## tetragonal CsSc8Ge4N3 (P4/mmm, No. 123)
r2SCAN results
incompressibility: 54 GPa

## Mg2RuH6 (Fm-3m)
HSE06 results
computed E_g (direct): 4.54 eV
computed E_g^SOC: 4.47 eV

## spinel magnesium scandium selenide, neutral vacancy on the selenium sublattice, Se-rich
r²SCAN+rVV10 results
formation energy: 4.14 eV

## rhombohedral Cs2InRhTe2Se2 (R-3m, No. 166)
r²SCAN+rVV10 results
crystallographic density D_x: 6.13 g/cm3
formation energy with respect to competing phases: 92 meV atom⁻¹
cohesive energy (E_coh): 3.42 eV atom⁻¹

## orthorhombic HgZn3Te4 (Pmn2_1, No. 31)
HSE06 results
computed E_g (direct): 1.65 eV
computed E_g^SOC: 1.35 eV

## orthorhombic TiRu2OsAl2 (Pmma, No. 51)
r2SCAN results
incompressibility: 233 GPa

## trigonal Ca4Ge2S3 (P-3m1, No. 164)
r²SCAN+rVV10 results
magnetic moment per atom: 0.00 μB per atom

## Sr2LaSbS2 (P-3m1)
r²SCAN+rVV10 results
enthalpy of formation: -1.93 eV atom⁻¹

## hexagonal HfTiTaC2N (P6_3mc, No. 186)
r2SCAN results
magnetic moment per atom: 0.00 μB per atom

## monoclinic Rb4V2O7 (C2/m, No. 12), start: HSE06
G₀W₀@HSE06 results
min. E_g^dir (G0W0, HSE06 start): 6.71 eV
G0W0 offset of the lowest direct gap above the band gap (HSE06 starting point): 0.06 eV

## ZnAlPS (Pmc21)
r2SCAN results
shear modulus: 42 GPa
E-modulus: 108 GPa

## SrSc2Hf2N5 (C2/m), (001) surface
r2SCAN results
surface energy σ: 1.19 J/m²

## rhombohedral NiV2F12 (R-3, No. 148)
r²SCAN+U+rVV10 results
remark: the magnetic order is undecided
site magnetic moment (max.): 1.75 Bohr magnetons
magnetic polarization J: 0.00 T
energy change from FM to the most stable non-FM ordering: 0.0 meV per magnetic atom

## tetragonal Ba5AgSi2O (I4/mcm, No. 140)
r²SCAN+rVV10 results
incompressibility: 27 GPa

## rhombohedral Na6BaHf2Ti6O20 (R-3, No. 148), neutral vacancy on the oxygen sublattice
r²SCAN+U results
net moment change per monovacancy (ΔM_vac): 2 Bohr magnetons

## monoclinic CsSc5Zr2Te12 (C2/m, No. 12)
r²SCAN+rVV10 results
incompressibility: 24 GPa